Simulation summary

DFT (r2SCAN) run on CsAsF6 [R-3m] finished: V/N = 17.4 A^3/atom
DFT (LDA) run on trigonal Zr6CN5 [P-31m, no. 162] finished: V/N = 11.8 A^3/atom
DFT (r2SCAN) run on NaAsCO [R-3] (remark: doubtful: two programs disagree under PBEsol) finished: V/N = 18.3 A^3/atom
PET-OMAD-S (machine-learned potential) run on YLiS2 [P2/m] finished: V/N = 21.4 A^3/atom
r2SCAN+D3(BJ) run on monoclinic CsRbHfCl2I4 [Cm, no. 8] finished: V/N = 38.4 A^3/atom
PET-MAD-S 1.6 (machine-learned potential) run on cubic BaMoO3, under biaxial strain of +3.6% in the (001) plane finished: V/N = 13.8 A^3/atom
MACE-MPA-0 (machine-learned potential) run on tetragonal CuPt3 [P4/mmm, no. 123] finished: V/N = 14.8 A^3/atom
DFT (r2SCAN) run on cubic Au3Ga [Pm-3m, no. 221] finished: V/N = 17.1 A^3/atom
AM05 run on chalcopyrite zinc silicon phosphide, under uniaxial strain of -2% in the [110] direction finished: V/N = 18.6 A^3/atom
HISS run on orthorhombic GdGaAl3 [Fmm2, no. 42] finished: V/N = 19.5 A^3/atom
PBEsol+U run on ZnCd2HgSe4 [Pmm2] finished: V/N = 26.7 A^3/atom
DFT (r2SCAN) run on InGaAlBAs4 [I-4] finished: V/N = 21.4 A^3/atom